Computed values

Calculations on monoclinic Ga4 Ta11 (P2/m) with DFT-r2SCAN yield a density of 14.67 g/cm³, a cohesive energy of 6.80 eV/atom and a states at Fermi level of 0.57 per eV per atom.